{"formula": "alpha-quartz silica", "case": "sulfur-hafnium pair (S(O)–Hf(Si)), charge -1, spin 1/2, about C1 symmetry, nucleus: Hf with 3 O at 1.94 to 1.97 Å and 1 S at 2.42 Å, part of the defect and with the most spin", "xc": "r2SCAN on HSE06 geometries", "remark": "hardly checked against measurements for such a metal; this charge is never the stable one; the orbital term is left out, and may be large; the isotropic part lacks core polarization", "¹⁷⁷Hf Fermi contact hyperfine interaction [MHz]": 281, "¹⁷⁷Hf dipolar HFC A_dip (A∥ = A_iso + 2A_dip) [MHz]": 14.2}
{"formula": "HfSiO4", "sg": "I41/amd", "case": "Ti on Hf's site next to a vacancy of Si, charge -3, spin 1/2, about Cs symmetry, nucleus: Hf with 8 O at 1.97 to 2.40 Å, 2.12 Å from the atom with the most spin", "xc": "HSE06", "remark": "the isotropic part lacks core polarization", "¹⁷⁷Hf Fermi contact hyperfine interaction [MHz]": 0.23, "¹⁷⁷Hf dipolar HFC A_dip (A∥ = A_iso + 2A_dip) [MHz]": 1.46}
{"formula": "monoclinic hafnium oxide", "case": "tungsten-carbon pair (W(Hf)–C(O)), charge -2, spin 1, on the O site with 4 Hf at a mean 2.20 Å, about C1 symmetry, nucleus: Hf with 7 O at 2.02 to 2.31 Å, 3.29 Å from the atom with the most spin", "xc": "DD-PBE0 on HSE06 geometries", "remark": "hardly checked against measurements for such a metal; the isotropic part lacks core polarization", "¹⁷⁷Hf Fermi contact hyperfine interaction [MHz]": 7.12, "¹⁷⁷Hf dipolar HFC A_dip (A∥ = A_iso + 2A_dip) [MHz]": 0.17}
{"formula": "ordered Hf0.5Zr0.5O2", "sg": "Pc", "case": "tungsten-aluminum pair (W(Hf)–Al(Zr)), polar orthorhombic phase, Hf and Zr in alternate (001) planes, charge -2, spin 3/2, about C1 symmetry, nucleus: Hf with 7 O at 2.05 to 2.23 Å, 3.44 Å from the atom with the most spin", "xc": "PBEsol on HSE06 geometries", "remark": "hardly checked against measurements for such a metal; the isotropic part lacks core polarization", "¹⁷⁷Hf Fermi contact hyperfine interaction [MHz]": 7.28, "¹⁷⁷Hf dipolar HFC A_dip (A∥ = A_iso + 2A_dip) [MHz]": 0.25}